Simulation summary

We ran PBEsol ΔSCF on r2SCAN+rVV10 geometries on a Cl atom (in ClMoO2; bonded to Mo) of the adsorbed product of the step S-H* + MoO2Cl2 → S-MoO2Cl* + HCl on (SH + H)/Ge(100)-(2×1) (one pair per dimer, all SH on one side of the row) (areal coverage of 0.78 per square nanometer) (remark: its lab check passed, but had no case like this; the product may have lower forms; less sure, as electrons probably drifted into a level that the hole pulls down) and found that its BE(Cl 2p3/2) relative to E_vac of the surface prior to adsorption (single-line experimental calibration) is 204.14 eV.
We ran r2SCAN ΔSCF on r2SCAN+rVV10 geometries on a surface Cl atom (bonded to Si; 1.9 Å below the adsorbate-free surface's top heavy atom) beside intact adsorbed RuO4 on Cl-terminated Si₀.₅Ge₀.₅(100)-(2×1) (one Cl per dimer atom) (areal coverage of 0.82 per square nanometer) (remark: its lab check passed, but had no case like this; one random arrangement of the alloy; at best metastable, as a reacted form is lower; a bond of the surface opens) and found that its BE(Cl 2p3/2) relative to E_vac of the surface prior to adsorption (single-line experimental calibration) is 204.93 eV.
When a Cl atom (in Cl4Ta; bonded to Ta; accepting an H bond from O) of the adsorbed product of the step O-H* + TaCl5 → O-TaCl4* + HCl on hydroxylated monoclinic ZrO₂ (1̄11) facet with 4.5 μ-OH groups per nm² (areal coverage of 0.75 per square nanometer) is calculated with HSE06 ΔSCF on r2SCAN+rVV10 geometries (remark: its lab check passed, but had no case like this; the product may have lower forms), the BE(Cl 2p3/2) relative to E_vac of the surface prior to adsorption (single-line experimental calibration) is 203.59 eV.
When a Cl atom (in Cl3Si; bonded to Si) of the adsorbed product of the step SiCl3* → SiCl2* + Cl* (earlier: Si2Cl6 dissociates at its bond to SiCl3; SiCl3 = trichlorosilyl) on bare TiN(100) (coverage 0.86 per nm²) is calculated with r2SCAN ΔSCF on r2SCAN+rVV10 geometries (remark: its lab check passed, but had no case like this; the program warned about the relaxation's electronic state; the product may have lower forms; a charge-transfer final state, so the main line may lie higher), the Cl 2p3/2 BE (vs. EF, one-point calibration to experiment) is 199.76 eV.
We ran PBEsol ΔSCF on r2SCAN+rVV10 geometries on a Cl atom (bonded to Hf; Cl-Hf 2.33 Å) of intact adsorbed HfCl4 on fluorinated wurtzite ZnO(10-10), with 11.9 F per nm² (coverage 0.75 per nm²) (remark: its lab check passed, but had no case like this; the surface is metastable, as it has a lower form; at best metastable, as a reacted form is lower; a bond of the surface opens) and found that its BE(Cl 2p3/2) relative to E_vac of the surface prior to adsorption (single-line experimental calibration) is 204.89 eV.
When a Cl atom (in Cl3Si; bonded to Si; one of 3 alike) of reacted SiCl4 (split into Cl3Si (on As) and Cl (on Ga)) on bare In₀.₅Ga₀.₅As (110) substrate (areal coverage of 0.69 per square nanometer) is calculated with r2SCAN ΔSCF on r2SCAN+rVV10 geometries (remark: its lab check passed, but had no case like this; the alloy is an ordered stand-in; other products may be lower), the BE(Cl 2p3/2) relative to E_vac of the surface prior to adsorption (single-line experimental calibration) is 204.91 eV.
We ran r2SCAN ΔSCF on r2SCAN+rVV10 geometries on a Cl atom (in ClH2Si; bonded to Si) of reacted SiH2Cl2 (split into ClH2Si (on N) and Cl (on Si)) on bare β-Si3N4(10-10) (coverage 0.76 per nm²) (remark: its lab check passed, but had no case like this; other products may be lower) and found that its BE(Cl 2p3/2) relative to E_vac of the surface prior to adsorption (single-line experimental calibration) is 205.43 eV.
When a Cl atom (bonded to Mo, and to Hf of the surface; accepting an H bond from O) of intact adsorbed MoO2Cl2 on hydroxylated monoclinic HfO2(001), with 7.6 bridging OH per nm² (coverage 0.95 per nm²) is calculated with HSE06 ΔSCF on r2SCAN+rVV10 geometries (remark: its lab check passed, but had no case like this), the BE(Cl 2p3/2) relative to E_vac of the surface prior to adsorption (single-line experimental calibration) is 203.56 eV.
We ran PBEsol ΔSCF on r2SCAN+rVV10 geometries on a Cl atom (bonded to Si; one of 4 alike) of intact adsorbed Si2Cl6 on clean Al(111) surface (areal coverage of 0.91 per square nanometer) (remark: its lab check passed, but had no case like this; partly dissociated, with a bond stretched by over 18%; at best metastable, as a reacted form is lower; a charge-transfer final state, so the main line may lie higher) and found that its Cl 2p3/2 BE (vs. EF, one-point calibration to experiment) is 199.89 eV.
We ran RPBE ΔSCF on r2SCAN+rVV10 geometries on a Cl atom (bonded to W, and to 2 Ru of the surface) of intact adsorbed WOCl4 on 0.25 ML O(hcp)/Ru(0001)-(2×2) (areal coverage of 0.99 per square nanometer) (remark: its lab check passed, but had no case like this; at best metastable, as a reacted form is lower) and found that its Cl 2p3/2 BE (vs. EF, one-point calibration to experiment) is 198.99 eV.
We ran r2SCAN ΔSCF on r2SCAN+rVV10 geometries on a Cl atom (bonded to Mo) of intact adsorbed MoCl5 on clean C54-TiSi₂(001) (areal coverage of 0.64 per square nanometer) (remark: its lab check passed, but had no case like this; the thin slab distorts; the surface is metastable, as it has a lower form; at best metastable, as a reacted form is lower; a charge-transfer final state, so the main line may lie higher) and found that its Cl 2p3/2 BE (vs. EF, one-point calibration to experiment) is 197.06 eV.
When a Cl atom (bonded to Si) of intact adsorbed SiHCl3 on TiO₂(001) (anatase, hydroxylated, terminal OH at 4.7 nm⁻²) (areal coverage of 0.78 per square nanometer) is calculated with HSE06 ΔSCF on r2SCAN+rVV10 geometries (remark: its lab check passed, but had no case like this; the real surface's full reconstruction is left out), the BE(Cl 2p3/2) relative to E_vac of the surface prior to adsorption (single-line experimental calibration) is 205.20 eV.
When a Cl atom (bonded to 3 Ta of the surface) of the adsorbed product of the step BCl3 → BCl2* + Cl* on clean Ta(110) surface (areal coverage of 0.81 per square nanometer) is calculated with r2SCAN ΔSCF on r2SCAN+rVV10 geometries (remark: its lab check passed, but had no case like this; the product may have lower forms), the Cl 2p3/2 BE (vs. EF, one-point calibration to experiment) is 199.71 eV.
We ran PBEsol ΔSCF on r2SCAN+rVV10 geometries on a Cl atom (bonded to Hf, and to 2 Ga of the surface) of intact adsorbed HfCl4 on clean (010) surface of β-Ga₂O₃ (areal coverage of 0.73 per square nanometer) (remark: its lab check passed, but had no case like this; the surface is metastable, as it has a lower form; at best metastable, as a reacted form is lower; a bond of the surface opens) and found that its BE(Cl 2p3/2) relative to E_vac of the surface prior to adsorption (single-line experimental calibration) is 205.69 eV.
When a Cl atom (bonded to 2 Ir of the surface) of the adsorbed product of the step MoCl4* → MoCl3* + Cl* (earlier: MoCl5 dissociates at its bond to Cl) on clean Ir(111) surface (areal coverage of 0.98 per square nanometer) is calculated with PBEsol ΔSCF on r2SCAN+rVV10 geometries (remark: its lab check passed, but had no case like this; the product may have lower forms), the Cl 2p3/2 BE (vs. EF, one-point calibration to experiment) is 198.24 eV.
We ran PBEsol ΔSCF on r2SCAN+rVV10 geometries on a Cl atom (bonded to Si, and to Al of the surface) of intact adsorbed SiMe3Cl on AlN(0001), with three F for every four top Al atoms (coverage 1.00 per nm²) (remark: its lab check passed, but had no case like this; the slab has an unscreened polarization field; the slab's own field lowers the top's lines by roughly 0.55 eV against the substrate's; at best metastable, as a reacted form is lower; a bond of the surface opens) and found that its BE(Cl 2p3/2) relative to E_vac of the surface prior to adsorption (single-line experimental calibration) is 206.59 eV.
When an added Cl atom (bonded to 3 Ti at 2.46 to 2.60 Å and 2 Zr at 2.49 to 2.53 Å; 1.6 Å into the orthorhombic Hf0.5Zr0.5O2 from the electrode's outer plane that the polarization points towards) at Cl on O's site (1.6 Å into the orthorhombic Hf0.5Zr0.5O2 from the electrode's outer plane that the polarization points towards) in a stack of TiN(111)/orthorhombic Hf₀.₅Zr₀.₅O₂/TiN(111) stack is calculated with r2SCAN ΔSCF (remark: atoms' shifts narrowly missed their lab check; one small model of the interface; includes a wider rearrangement of the stack; atoms move off their sites; the stack's own moments are left out; the oxide's binding energies are probably too high), the Fermi-level-referenced Cl 2p3/2 binding energy (calibrated with one measured line) is 201.17 eV.
When a Cl atom (bonded to Si) of intact adsorbed SiMeCl3 on clean Rh(111) surface (areal coverage of 1.01 per square nanometer) is calculated with r2SCAN ΔSCF on r2SCAN+rVV10 geometries (remark: its lab check passed, but had no case like this; at best metastable, as a reacted form is lower; the hole is probably overscreened in this small cell; a charge-transfer final state, so the main line may lie higher), the Cl 2p3/2 BE (vs. EF, one-point calibration to experiment) is 200.60 eV.
We ran PBEsol ΔSCF on r2SCAN+rVV10 geometries on a Cl atom (bonded to W, and to Si of the surface; one of 2 alike) of intact adsorbed WOCl4 on CoSi₂(111) without adsorbates, its outer trilayer consisting of one Co plane between two Si planes (areal coverage of 0.91 per square nanometer) (remark: its lab check passed, but had no case like this; partly dissociated, with a bond stretched by over 18%; at best metastable, as a reacted form is lower) and found that its Cl 2p3/2 BE (vs. EF, one-point calibration to experiment) is 198.78 eV.
We ran PBEsol ΔSCF on r2SCAN+rVV10 geometries on a Cl atom (bonded to 3 Pt of the surface) of the adsorbed product of the step TiCl4 → TiCl3* + Cl* on bare Pt(111) (coverage 0.94 per nm²) (remark: its lab check passed, but had no case like this; the program warned about the relaxation's electronic state; the product may have lower forms) and found that its Cl 2p3/2 BE (vs. EF, one-point calibration to experiment) is 198.56 eV.
When a Cl atom (bonded to Si of the surface) of reacted MoO2Cl2 (split into ClMoO2 (on Si) and Cl (on Si)) on clean Si(100)-p(2×2) surface with asymmetric dimers (areal coverage of 0.85 per square nanometer) is calculated with HSE06 ΔSCF on r2SCAN+rVV10 geometries (remark: its lab check passed, but had no case like this; other products may be lower), the BE(Cl 2p3/2) relative to E_vac of the surface prior to adsorption (single-line experimental calibration) is 204.05 eV.
When a Cl atom (bonded to P) of intact adsorbed PCl3 on bare NiSi(010), in the setting Pnma, whose b is the shortest axis (coverage 0.89 per nm²) is calculated with RPBE ΔSCF on r2SCAN+rVV10 geometries (remark: its lab check passed, but had no case like this; the thin slab distorts; the surface is metastable, as it has a lower form; at best metastable, as a reacted form is lower), the Cl 2p3/2 BE (vs. EF, one-point calibration to experiment) is 198.66 eV.
We ran HSE06 ΔSCF on r2SCAN+rVV10 geometries on a Cl atom (in Cl3Hf; bonded to Hf, and to Y of the surface; one of 2 alike) of reacted HfCl4 (split into Cl3Hf (on O and Y) and Cl (on Y)) on clean (111) facet of bixbyite-structured Y₂O₃ (areal coverage of 0.52 per square nanometer) (remark: its lab check passed, but had no case like this; other products may be lower) and found that its BE(Cl 2p3/2) relative to E_vac of the surface prior to adsorption (single-line experimental calibration) is 202.88 eV.
When a Cl atom (in Cl3Si; bonded to Si, and to Pd of the surface) of reacted SiHCl3 (split into Cl3Si (on Pd) and H (on Pd)) on clean Pd(111) surface (areal coverage of 0.95 per square nanometer) is calculated with PBEsol ΔSCF on r2SCAN+rVV10 geometries (remark: its lab check passed, but had no case like this; other products may be lower), the Cl 2p3/2 BE (vs. EF, one-point calibration to experiment) is 198.22 eV.